Computed values

r2SCAN-D4//ωB97X-D3(BJ) run on gas-phase ion-pair formation e⁻ + SiF2(NEt2) → SiF(NEt2)⁺ + F⁻ + e⁻ (remark: not checked against measurements) finished: thermochemical threshold energy at 0 K = 9.83 eV
PBE0-D3(BJ)//ωB97X-D3(BJ) run on the gas-phase dissociative ionization e⁻ + RuCpH(CO) → RuCpH + CO⁺ + 2 e⁻ (remark: not checked against measurements) finished: thermochemical threshold energy at 0 K = 16.30 eV
PBE0-D3(BJ)//ωB97X-D3(BJ) run on reaction RuCl2Br(g) + e⁻ → RuClBr(g) + Cl⁻(g) (remark: not checked against measurements) finished: thermochemical threshold energy at 0 K = -0.99 eV
PBE0-D3(BJ)//ωB97X-D3(BJ) run on F-loss channel forming SF4Br⁻ in DEA to gaseous SF5Br (remark: not checked against measurements) finished: thermochemical threshold energy at 0 K = -0.60 eV